Computed values

| Compound | Symmetry | Case | Theory | Ionization energy [eV] |
|---|---|---|---|---|
| (010) Hg<sub>3</sub>S<sub>2</sub>Te surface | Cc, monoclinic | 19.4 Å film | MS-PBEl | 5.15 |
| CaHI | P4/nmm, tetragonal | free-standing 2D crystal, 3 layers | LDA | 6.47 |
| (100) Sr<sub>2</sub>GaNbO<sub>6</sub> surface | I4/m, tetragonal | 11.1 Å film | PBEsol | 5.93 |
| (10-11) BaCa<sub>2</sub>P<sub>2</sub> surface | P-3m1, trigonal | 10.8 Å film | r²SCAN | 3.26 |